Simulation summary

| compound | space group | functional | result |
|---|---|---|---|
| As3 Ba3 O1 Ta1 | Pnma, #62 | r²SCAN+rVV10 | average volume per atom 31.6 Å3/atom |
| Ca1 Fe4 Mn4 O24 Sr7 | R3m, #160 | r2SCAN meta-GGA | density 5.56 g/cc; energy above the convex hull of competing phases 27 meV per atom; cohesion energy 5.29 eV per atom; DOS at the Fermi level 0.07 per eV per atom |